Calculated properties

Task: estimate the r2SCAN+rVV10 result for the reaction C3H9Si* + H2O → C3H10OSi + H* at a full inhibitor layer of (dimethylamino)trimethylsilane (bound by SiMe3(NMe2) + H* → SiC3H9* + C2H7N; 0.7 per nm²) on methylated amorphous SiO2 (a model of SiOCH), with 2.8 Si-CH3 and 1.4 OH per nm² (1.45 nm² cell) (remark: one patch of a glass that a learned potential made; the slab may have a lower form).
Answer: dTS(Si–O) of the bond formed in the reaction 1.88 Å, dTS(H–O) of the bond formed in the reaction 1.60 Å, dTS(O–H) of the bond cleaved in the reaction 1.01 Å, dTS(Si–O) of the bond cleaved in the reaction 2.08 Å, lower bound on ν_imag of the transition state 228 cm^-1 and ΔE_ZPE of the transition state with respect to the isolated reactants 0.10 eV